Sc6Hf3C6Sb2 (P-31m)
functional: r2SCAN
shear modulus: 74 GPa
Young's modulus: 184 GPa

BaRuO4 (Pna21)
functional: r2SCAN
shear modulus: 19 GPa
Young's modulus: 50 GPa

Ca5Al6O14 (Cmc21)
functional: r2SCAN
shear modulus: 50 GPa
Young's modulus: 130 GPa

Co5Pt4 (I4/mmm)
functional: r2SCAN
shear modulus: 89 GPa
Young's modulus: 236 GPa

V13S24 (C2/m)
functional: r2SCAN
shear modulus: 13 GPa
Young's modulus: 32 GPa

Sm6WMo5O18 (P21)
functional: r2SCAN+U
shear modulus: 70 GPa
Young's modulus: 188 GPa

TiPdPt2 (P4/mmm)
functional: r2SCAN
shear modulus: 115 GPa
Young's modulus: 296 GPa

Ni2SnSe2 (I4/mmm)
functional: r2SCAN+rVV10
shear modulus: 24 GPa
Young's modulus: 63 GPa

GaAl7Sb8 (P3m1)
functional: r2SCAN
shear modulus: 32 GPa
Young's modulus: 81 GPa

CaTi4O8 (P-1)
functional: r2SCAN+U+rVV10
shear modulus: 53 GPa
Young's modulus: 134 GPa

NaGaTe2 (I4/mcm)
functional: r2SCAN+rVV10
shear modulus: 11 GPa
Young's modulus: 28 GPa

CrTe3 (P-1)
functional: r2SCAN+D4
shear modulus: 16 GPa
Young's modulus: 40 GPa

La3Cu3Sb4 (I-43d)
functional: r2SCAN+rVV10
shear modulus: 52 GPa
Young's modulus: 128 GPa

MgGa3Te4 (P-3m1)
functional: r2SCAN
shear modulus: 20 GPa
Young's modulus: 49 GPa

CsRu2Ir2Ga2As2 (P-4m2)
functional: r2SCAN
shear modulus: 45 GPa
Young's modulus: 110 GPa

FeSiN2 (Pna21)
functional: r2SCAN
shear modulus: 96 GPa
Young's modulus: 249 GPa